| Compound | Space group | Method | Result |
|---|---|---|---|
| Ta₂Ni₃Ge | P6₃/mmc, hexagonal | r²SCAN | principal EFG component Vzz at the Ta site -5.65 ×10²¹ V/m²; EFG asymmetry parameter η at the Ta site 0.00; Ta quadrupolar coupling magnitude 433 MHz; highest nuclear quadrupole resonance frequency of tantalum 92.7 MHz; principal EFG component Vzz at the Ni site 0.60 ×10²¹ V/m²; EFG asymmetry parameter η at the Ni site 0.67 |
| CdMoO₂(PO₄) | P2₁/c, monoclinic | r2SCAN+U | principal EFG component Vzz at the Cd site 6.72 ×10²¹ V/m²; EFG asymmetry parameter η at the Cd site 0.54; principal EFG component Vzz at the Mo site -3.67 ×10²¹ V/m²; EFG asymmetry parameter η at the Mo site 0.75; Mo quadrupolar coupling magnitude 1.95 MHz; highest nuclear quadrupole resonance frequency of molybdenum 0.539 MHz |
| Fe₃CuSb₁₂ | R3̄, rhombohedral | r²SCAN | principal EFG component Vzz at the Fe site 5.89 ×10²¹ V/m²; EFG asymmetry parameter η at the Fe site 0.44; principal EFG component Vzz at the Cu site -0.86 ×10²¹ V/m²; EFG asymmetry parameter η at the Cu site 0.27; Cu quadrupolar coupling magnitude 4.56 MHz; highest nuclear quadrupole resonance frequency of copper 2.31 MHz |
| NaCeCu₂Cl₈ | P1̄, triclinic | r2SCAN+U | principal EFG component Vzz at the Na site -0.50 ×10²¹ V/m²; EFG asymmetry parameter η at the Na site 0.63; Na quadrupolar coupling magnitude 1.26 MHz; highest nuclear quadrupole resonance frequency of sodium 0.671 MHz; principal EFG component Vzz at the Cu site -9.65 ×10²¹ V/m²; EFG asymmetry parameter η at the Cu site 0.29 |
| VFePdPt | I4̄m2, tetragonal | r²SCAN | principal EFG component Vzz at the V site -0.24 ×10²¹ V/m²; EFG asymmetry parameter η at the V site 0.00; V quadrupolar coupling magnitude 0.297 MHz; highest nuclear quadrupole resonance frequency of vanadium 0.064 MHz; principal EFG component Vzz at the Fe site -2.07 ×10²¹ V/m²; EFG asymmetry parameter η at the Fe site 0.00 |
| Zr4RhCu | I422 | r²SCAN | principal EFG component Vzz at the Zr site -7.34 ×10²¹ V/m²; EFG asymmetry parameter η at the Zr site 0.63; Zr quadrupolar coupling magnitude 31.3 MHz; highest nuclear quadrupole resonance frequency of zirconium 8.79 MHz; principal EFG component Vzz at the Rh site -4.81 ×10²¹ V/m²; EFG asymmetry parameter η at the Rh site 0.00 |
| Pt2CuSn | Pmmn | r²SCAN | principal EFG component Vzz at the Cu site 1.50 ×10²¹ V/m²; EFG asymmetry parameter η at the Cu site 0.32; Cu quadrupolar coupling magnitude 8.00 MHz; highest nuclear quadrupole resonance frequency of copper 4.07 MHz; principal EFG component Vzz at the Sn site 2.97 ×10²¹ V/m²; EFG asymmetry parameter η at the Sn site 0.78 |
| ZnSnF₆ | Fm3̄m, cubic | r²SCAN | principal EFG component Vzz at the Zn site 0.00 ×10²¹ V/m²; principal EFG component Vzz at the Sn site 0.00 ×10²¹ V/m²; principal EFG component Vzz at the F site 15.7 ×10²¹ V/m²; EFG asymmetry parameter η at the F site 0.00 |
| La₆Mg₂CoN | I4/m, tetragonal | r²SCAN | principal EFG component Vzz at the Mg site 0.33 ×10²¹ V/m²; EFG asymmetry parameter η at the Mg site 0.00; Mg quadrupolar coupling magnitude 1.57 MHz; highest nuclear quadrupole resonance frequency of magnesium 0.472 MHz; principal EFG component Vzz at the Co site 5.63 ×10²¹ V/m²; EFG asymmetry parameter η at the Co site 0.00 |
| BaGe(IO₃)₆ | R3, rhombohedral | r²SCAN | principal EFG component Vzz at the Ba site 9.14 ×10²¹ V/m²; EFG asymmetry parameter η at the Ba site 0.00; Ba quadrupolar coupling magnitude 52.1 MHz; highest nuclear quadrupole resonance frequency of barium 26.1 MHz; principal EFG component Vzz at the Ge site 0.134 ×10²¹ V/m²; EFG asymmetry parameter η at the Ge site 0.00 |
| GdRuCu | Imma, orthorhombic | r²SCAN | principal EFG component Vzz at the Gd site -1.99 ×10²¹ V/m²; EFG asymmetry parameter η at the Gd site 0.57; Gd quadrupolar coupling magnitude 61.0 MHz; highest nuclear quadrupole resonance frequency of gadolinium 32.1 MHz; principal EFG component Vzz at the Ru site -4.55 ×10²¹ V/m²; EFG asymmetry parameter η at the Ru site 0.02 |
| CoSnTeO₆ | P3̄1c, trigonal | r2SCAN+U | principal EFG component Vzz at the Co site 8.43 ×10²¹ V/m²; EFG asymmetry parameter η at the Co site 0.00; Co quadrupolar coupling magnitude 85.6 MHz; highest nuclear quadrupole resonance frequency of cobalt 18.3 MHz; principal EFG component Vzz at the Sn site 7.91 ×10²¹ V/m²; EFG asymmetry parameter η at the Sn site 0.00 |